DFT results

According to hybrid DFT (HSE06), a complex of a magnesium dopant on a zirconium site and a carbon dopant on an oxygen site in m-ZrO₂ (charge +1, spin 1/2, on the O site with 3 Zr at a mean 2.09 Å, about C1 symmetry, nucleus: Zr with 7 O at 2.05 to 2.30 Å, 3.0 Å from the atom with the most spin) (remark: this charge is never the stable one; the isotropic part lacks core polarization) has a ⁹¹Zr dipolar hyperfine term T (A∥ = a_iso + 2T) of -3.27 MHz.